DFT results

CaLaAgSi3 (Fmmm)
functional: DFT (r2SCAN)
resistivity ρa at T = 300 K: 58 micro-ohm cm
b-axis resistivity at 300 K: 120 micro-ohm cm
resistivity parallel to c at 300 K: 43 micro-ohm cm

Zr2GeSiTe2 (P-4m2, No. 115)
functional: DFT (r2SCAN)
resistivity ρa at T = 300 K: 13 micro-ohm cm
resistivity parallel to c at 300 K: 150 micro-ohm cm

Sc3Cu3GeSi2 (P-62m, No. 189)
functional: DFT (r2SCAN)
resistivity ρa at T = 300 K: 45 micro-ohm cm
resistivity parallel to c at 300 K: 17 micro-ohm cm

Ni2ZrSb (P63/mmc)
functional: DFT (r2SCAN)
resistivity ρa at T = 300 K: 43 micro-ohm cm
resistivity parallel to c at 300 K: 150 micro-ohm cm